Q: What does r²SCAN give for Os1 Ru1 Ta2 in No. 5?
A: The mean density of states in a window of roughly ±0.4 eV centred on E_F is 0.612 states/eV per atom and the energy relative to the composition-weighted average of TaRu and TaOs in their Imma forms is -5.796 meV per atom.

Task: estimate the r²SCAN result for Cd3 Hg2 S1 Te4 in No. 160.
Answer: calculated bandgap 0.2 eV

Q: What does PET-MAD-S 1.6 (machine-learned potential) give for Cu substituting for Pt in Pt6Pd2B in Fm-3m (1 in 24)?
A: The energy of substitution is 0.0 eV.

Q: What does MS0 give for Ga1 Hg1 Sb1 Te1(112̄0) surface in No. 160 (11.1 Å thick film)?
A: The ionization potential is 4.8 eV.

Task: estimate the r²SCAN result for a film with its surfaces parallel to the (100) planes of Ge1 La3 N1 (thickness: approx. 10 Å, indexing: ordered cell, substitution: Gd for outermost La).
Answer: net magnetic moment μ 1.1 μB per atom

Q: What does HSE give for Mg1 Mn1 P1 in No. 129?
A: The calculated bandgap is 0.0 eV.

Task: estimate the PET-OMAD-S (machine-learned potential) result for Au4 Cu2 Zn3 in No. 12.
Answer: Hill shear modulus 28.94 GPa, E_Hill 81.22 GPa, Poisson's ratio ν_H in the Hill approximation 0.403, polycrystalline P-wave velocity 3.566 km s⁻¹, isotropic aggregate V_S 1.438 km s⁻¹ and θ_D from the mean sound velocity 198.1 K

Task: estimate the rVV10 result for a nanosheet of As1 Cu1 F5 in No. 15 (1 monolayer) (remark: not the ground state).
Answer: electron affinity χ 7.6 eV

Task: estimate the HSEsol result for a neutral lanthanum vacancy (VLa) in Au1 Ge1 La1 Sr1 in No. 216 (32 atoms per supercell).
Answer: mean density of states in a window of roughly ±0.4 eV centred on E_F 0.313 states/eV per atom

Task: estimate the PET-MAD-S 1.6 (machine-learned potential) result for Ag2 Al2 S3 Te1 in No. 5.
Answer: Hill shear modulus 17.37 GPa, E_Hill 47.20 GPa, highest zone-center phonon frequency of the computed cell 421.7 1/cm, Poisson's ratio ν_H in the Hill approximation 0.359, polycrystalline P-wave velocity 4.239 km s⁻¹ and isotropic aggregate V_S 1.989 km s⁻¹

Task: estimate the r²SCAN result for As2 Co1 Cr1(100) surface in No. 31 (5.2 Å thick film).
Answer: net magnetic moment μ 1.0 μB per atom

Q: What does LDA give for Al2 Ga1 In1 S6 in No. 146?
A: The formation energy per atom is -1.0 eV/atom.

Task: estimate the rev-vdW-DF2 result for MgY2CoC in P4/mmm.
Answer: mean density of states in a window of roughly ±0.4 eV centred on E_F 0.611 states/eV per atom

Q: What does HSEsol give for neutral titanium on the hafnium site (TiHf) (site 2 of 3) in C2 Hf5 N4 Ti1 in No. 164 (36 atoms per supercell)?
A: The mean density of states in a window of roughly ±0.4 eV centred on E_F is 0.199 states/eV per atom.

Task: estimate the r²SCAN result for a neutral cobalt vacancy (VCo) in Co1 F6 In1 in No. 148 (32 atoms per supercell) (remark: doubtful: the cells may differ in a second way, such as a distortion that only some of them made, so their differences needn't come from the stated change).
Answer: mean density of states in a window of roughly ±0.4 eV centred on E_F 0.544 states/eV per atom

Q: What does rev-vdW-DF2 give for a sheet of At2Br in C2 (2 layers)?
A: The electron affinity χ is 5.1 eV.